- PdNi3Ge4 (space group Pm): PBE electronic density of states near the Fermi level (within about 0.2 eV) 0.321 states/eV per atom
- ZrMoCN (space group P-3m1): r2SCAN electronic density of states near the Fermi level (within about 0.2 eV) 0.551 states/eV per atom
- ThAu (space group Cmcm), under biaxial strain of +1.5% in the (001) plane: r2SCAN electronic density of states near the Fermi level (within about 0.2 eV) 1.046 states/eV per atom, average electron speed at the Fermi level 3.389 10⁵ m/s, strain-induced change in total energy 3.800 meV per atom, mean in-plane stress σ∥ (positive = tensile) 1.551 GPa
- Ni3Au2Cd3 (space group Pmmm), under +1.12% shear between [100] and [001]: r2SCAN electronic density of states near the Fermi level (within about 0.2 eV) 0.389 states/eV per atom
- CuAl3 (space group Pm-3m): revPBE electronic density of states near the Fermi level (within about 0.2 eV) 0.359 states/eV per atom, average electron speed at the Fermi level 12.09 10⁵ m/s
- FeCo2 (space group P-3m1): PBEsol (remark: doubtful) electronic density of states near the Fermi level (within about 0.2 eV) 1.099 states/eV per atom
- TaNbAsP (space group Pmm2), uniaxial [010] strain of +1.6%: PBE electronic density of states near the Fermi level (within about 0.2 eV) 0.149 states/eV per atom
- hcp nickel (space group P6_3/mmc), (0001)-plane biaxial strain: +3%, cell clamped out of plane: revPBE electronic density of states near the Fermi level (within about 0.2 eV) 2.240 states/eV per atom, spin polarization P close to the Fermi level -84.39 %, largest on-site spin moment 0.666 μ_B, strain-induced change in total energy 22.04 meV per atom, mean in-plane stress σ∥ (positive = tensile) 11.57 GPa [lab value: unstrained Ni (fcc, Fm-3m): ordered moment = 0.6 μB (for Ni, 0 K, neutron diffraction)]
- Ti3NbSi2Ge2 (space group Pmmm): LDA electronic density of states near the Fermi level (within about 0.2 eV) 0.609 states/eV per atom
- PbBi2RuO6 (space group Pmm2): SCAN electronic density of states near the Fermi level (within about 0.2 eV) 0.199 states/eV per atom
- CuVOTe (space group P4/nmm), under biaxial strain of +0.5% in the (001) plane: PBE electronic density of states near the Fermi level (within about 0.2 eV) 0.483 states/eV per atom, spin polarization P close to the Fermi level 75.95 %, largest on-site spin moment 1.948 μ_B
- LaCoP3 (space group C2/m): PBE electronic density of states near the Fermi level (within about 0.2 eV) 0.574 states/eV per atom, spin polarization P close to the Fermi level 1.20 %, largest on-site spin moment 0.463 μ_B
- Nb2W3C2N3 (space group Pm), under biaxial strain of +2% in the (010) plane: LDA electronic density of states near the Fermi level (within about 0.2 eV) 0.168 states/eV per atom, mean in-plane stress σ∥ (positive = tensile) 15.71 GPa
- fcc tin: PBE electronic density of states near the Fermi level (within about 0.2 eV) 0.542 states/eV per atom, average electron speed at the Fermi level 14.62 10⁵ m/s
- Hf2Ti3N5 (space group C2/m), under biaxial strain of +2% in the (001) plane: LDA (remark: doubtful: the average over energy may be far from the value at the Fermi level itself, and can even change the other way) electronic density of states near the Fermi level (within about 0.2 eV) 0.416 states/eV per atom
- TiMoN (space group P3m1): RPBE electronic density of states near the Fermi level (within about 0.2 eV) 0.440 states/eV per atom, average electron speed at the Fermi level 4.633 10⁵ m/s
- VWN2 (space group Imm2), under biaxial strain of -1% in the (010) plane: PBEsol electronic density of states near the Fermi level (within about 0.2 eV) 0.475 states/eV per atom, average electron speed at the Fermi level 4.307 10⁵ m/s, strain-induced change in total energy 4.952 meV per atom, mean in-plane stress σ∥ (positive = tensile) -8.528 GPa
- VHfCN (space group R3m), under biaxial strain of -1.5% in the (0001) plane: revPBE electronic density of states near the Fermi level (within about 0.2 eV) 0.411 states/eV per atom, average electron speed at the Fermi level 4.223 10⁵ m/s
- TiNb2CN2 (space group Imm2), +2.25% uniaxial strain along [001]: LAK electronic density of states near the Fermi level (within about 0.2 eV) 0.317 states/eV per atom
- MnZnO2 (space group P3m1): PBE electronic density of states near the Fermi level (within about 0.2 eV) 0.093 states/eV per atom, spin polarization P close to the Fermi level 78.25 %, largest on-site spin moment 4.506 μ_B
- Ru3NiSi4 (space group R3), in the unit cell of Co3NiSi4: PBEsol electronic density of states near the Fermi level (within about 0.2 eV) 0.581 states/eV per atom
- Nb4AsP3 (space group Pmm2), under biaxial strain of +2% in the (001) plane: SCAN electronic density of states near the Fermi level (within about 0.2 eV) 0.133 states/eV per atom
- rock-salt TiN (space group Fm-3m): r2SCAN electronic density of states near the Fermi level (within about 0.2 eV) 0.409 states/eV per atom, average electron speed at the Fermi level 7.304 10⁵ m/s
- niobium dioxide (space group I4_1/amd): revPBE electronic density of states near the Fermi level (within about 0.2 eV) 0.262 states/eV per atom
- PtTe (space group P63/mmc): PBE+D3(BJ) electronic density of states near the Fermi level (within about 0.2 eV) 0.558 states/eV per atom, average electron speed at the Fermi level 6.390 10⁵ m/s, total-energy difference E − E_R-3m 109.2 meV per atom
- δ-WN (space group P-6m2), -1.6% biaxial strain in the (0001) plane: PBE electronic density of states near the Fermi level (within about 0.2 eV) 0.517 states/eV per atom, average electron speed at the Fermi level 7.185 10⁵ m/s, strain-induced change in total energy 12.08 meV per atom, mean in-plane stress σ∥ (positive = tensile) -11.65 GPa
- YAl2BN4 (space group P3m1): rev-vdW-DF2 electronic density of states near the Fermi level (within about 0.2 eV) 0.152 states/eV per atom
- Cu2TlTe2 (space group I4/mmm): PBE electronic density of states near the Fermi level (within about 0.2 eV) 0.350 states/eV per atom
- FeNi2Pt (space group Pmmm): PBE electronic density of states near the Fermi level (within about 0.2 eV) 1.027 states/eV per atom, average electron speed at the Fermi level 2.771 10⁵ m/s, spin polarization P close to the Fermi level -55.86 %, largest on-site spin moment 2.816 μ_B
- MoZrTaTe6, sheet: PBE electronic density of states near the Fermi level (within about 0.2 eV) 0.598 states/eV per atom, spin polarization P close to the Fermi level -20.67 %, largest on-site spin moment 0.319 μ_B
- Cd2Sn2S3Te (space group Pmmm): LDA electronic density of states near the Fermi level (within about 0.2 eV) 0.174 states/eV per atom
- TaTiO4 (space group Cmmm): WC electronic density of states near the Fermi level (within about 0.2 eV) 0.532 states/eV per atom, spin polarization P close to the Fermi level 50.53 %, largest on-site spin moment 0.457 μ_B